AgI [F-43m] was studied in the relaxation of a second structure type (r2SCAN), where its calculated Kohn–Sham gap of the NaCl-type polymorph relative to the original structure equals -0.63 eV and its volume change on transformation to the rock-salt structure equals -19.1 %.
a ThCr2Si2-type Pd$_{2}$BaAs$_{2}$(102) slab was studied in DFT (r2SCAN), where its surface formation energy equals 0.61 J m-2.
Within DFT (r2SCAN), Al$_{3}$Pt$_{2}$Si [P4/nmm, no. 129] is found to have a mass density of 8.24 g/cm3, an energy relative to the most stable decomposition products of 45 meV atom⁻¹, a cohesive energy E$_{c}$ of 5.32 eV/atom and a Fermi-level density of states of 0.37 per eV per atom.
Within DFT (r2SCAN), antifluorite Li$_{2}$Se is found to have a shear modulus of elasticity of 28 GPa and an E of 67 GPa.
Pt$_{8}$OsFe$_{7}$ [I4/mmm, no. 139] was studied in DFT (r2SCAN), where its volume equals 14.0 Å³/atom.
Within DFT (r2SCAN), YMn2CmO3Se2 [C222] is found to have a mass density of 6.95 g/cm3, an energy relative to the most stable decomposition products of 42 meV atom⁻¹ and a cohesive energy E$_{c}$ of 5.55 eV/atom.
YPO$_{4}$ [I4$_{1}$/a, no. 88] was studied in DFT (r2SCAN), where its magnetic moment equals 0.00 Bohr magnetons per atom.
Within DFT (r2SCAN), Pt$_{3}$U [Pm$\bar{3}$m, no. 221] is found to have a Pt d-band centre (occupied states only) of -3.76 eV.